Eu1 Mg2 Sb2 [P$\bar{3}$m1] | r2SCAN+rVV10 | vibrational free energy (50 K) 26 meV/atom | vibrational free energy (100 K) 21 meV/atom | vibrational free energy (200 K) -2 meV/atom | vibrational free energy (298 K) -37 meV/atom | vibrational free energy (600 K) -185 meV/atom | vibrational free energy (1000 K) -442 meV/atom
Mg30 Ni1 O32 V1 [P4/mmm] | r2SCAN+U | vibrational free energy (50 K) 74 meV/atom | vibrational free energy (100 K) 74 meV/atom | vibrational free energy (200 K) 69 meV/atom | vibrational free energy (298 K) 59 meV/atom | vibrational free energy (600 K) -9 meV/atom | vibrational free energy (1000 K) -154 meV/atom
Te2 Tl1 Y1 [R$\bar{3}$m] | r2SCAN+rVV10 | vibrational free energy (50 K) 15 meV/atom | vibrational free energy (100 K) 5 meV/atom | vibrational free energy (200 K) -28 meV/atom | vibrational free energy (298 K) -74 meV/atom | vibrational free energy (600 K) -258 meV/atom | vibrational free energy (1000 K) -563 meV/atom
AgCuCr4Se8 [F-43m] | r2SCAN meta-GGA | vibrational free energy (50 K) 30 meV/atom | vibrational free energy (100 K) 26 meV/atom | vibrational free energy (200 K) 6 meV/atom | vibrational free energy (298 K) -24 meV/atom | vibrational free energy (600 K) -160 meV/atom | vibrational free energy (1000 K) -400 meV/atom
Ag1 Ge1 In1 Se4 [I$\bar{4}$] | r2SCAN+rVV10 | vibrational free energy (50 K) 25 meV/atom | vibrational free energy (100 K) 18 meV/atom | vibrational free energy (200 K) -8 meV/atom | vibrational free energy (298 K) -45 meV/atom | vibrational free energy (600 K) -202 meV/atom | vibrational free energy (1000 K) -469 meV/atom
Ag1 Mg4 Zn1 [I422] | r2SCAN meta-GGA | vibrational free energy (50 K) 30 meV/atom | vibrational free energy (100 K) 26 meV/atom | vibrational free energy (200 K) 7 meV/atom | vibrational free energy (298 K) -24 meV/atom | vibrational free energy (600 K) -159 meV/atom | vibrational free energy (1000 K) -398 meV/atom
Na2CrF4 [P21/c] | r2SCAN+U | vibrational free energy (50 K) 44 meV/atom | vibrational free energy (100 K) 42 meV/atom | vibrational free energy (200 K) 29 meV/atom | vibrational free energy (298 K) 6 meV/atom | vibrational free energy (600 K) -104 meV/atom | vibrational free energy (1000 K) -308 meV/atom
B2 ZrRu | r2SCAN meta-GGA | vibrational free energy (50 K) 32 meV/atom | vibrational free energy (100 K) 29 meV/atom | vibrational free energy (200 K) 13 meV/atom | vibrational free energy (298 K) -15 meV/atom | vibrational free energy (600 K) -141 meV/atom | vibrational free energy (1000 K) -369 meV/atom
Br8 Nb3 [P$\bar{3}$m1] | r2SCAN+rVV10 | vibrational free energy (50 K) 28 meV/atom | vibrational free energy (100 K) 24 meV/atom | vibrational free energy (200 K) 3 meV/atom | vibrational free energy (298 K) -29 meV/atom | vibrational free energy (600 K) -170 meV/atom | vibrational free energy (1000 K) -416 meV/atom
F1 Mo1 O4 Sc1 [C2/m] | r2SCAN meta-GGA | vibrational free energy (50 K) 68 meV/atom | vibrational free energy (100 K) 66 meV/atom | vibrational free energy (200 K) 54 meV/atom | vibrational free energy (298 K) 35 meV/atom | vibrational free energy (600 K) -59 meV/atom | vibrational free energy (1000 K) -239 meV/atom
PbAs2O4 [P21/c] | r2SCAN meta-GGA | vibrational free energy (50 K) 58 meV/atom | vibrational free energy (100 K) 54 meV/atom | vibrational free energy (200 K) 39 meV/atom | vibrational free energy (298 K) 16 meV/atom | vibrational free energy (600 K) -93 meV/atom | vibrational free energy (1000 K) -294 meV/atom
Cd1 Te4 Zn3 [P$\bar{4}$3m] | r2SCAN+rVV10 | vibrational free energy (50 K) 21 meV/atom | vibrational free energy (100 K) 14 meV/atom | vibrational free energy (200 K) -13 meV/atom | vibrational free energy (298 K) -52 meV/atom | vibrational free energy (600 K) -214 meV/atom | vibrational free energy (1000 K) -490 meV/atom
Ba2ZnN2 [I4/mmm] | r2SCAN meta-GGA | vibrational free energy (50 K) 38 meV/atom | vibrational free energy (100 K) 34 meV/atom | vibrational free energy (200 K) 13 meV/atom | vibrational free energy (298 K) -18 meV/atom | vibrational free energy (600 K) -153 meV/atom | vibrational free energy (1000 K) -390 meV/atom
orthorhombic VPO$_{4}$ [Cmcm] | r2SCAN+U | vibrational free energy (50 K) 95 meV/atom | vibrational free energy (100 K) 94 meV/atom | vibrational free energy (200 K) 89 meV/atom | vibrational free energy (298 K) 78 meV/atom | vibrational free energy (600 K) 13 meV/atom | vibrational free energy (1000 K) -123 meV/atom
Al1 Cu1 S4 Ti1 [Imma] | r2SCAN meta-GGA | vibrational free energy (50 K) 43 meV/atom | vibrational free energy (100 K) 41 meV/atom | vibrational free energy (200 K) 28 meV/atom | vibrational free energy (298 K) 5 meV/atom | vibrational free energy (600 K) -105 meV/atom | vibrational free energy (1000 K) -310 meV/atom
spodumene (LiAlSi$_{2}$O$_{6}$) | r2SCAN meta-GGA | vibrational free energy (50 K) 95 meV/atom | vibrational free energy (100 K) 95 meV/atom | vibrational free energy (200 K) 90 meV/atom | vibrational free energy (298 K) 79 meV/atom | vibrational free energy (600 K) 16 meV/atom | vibrational free energy (1000 K) -118 meV/atom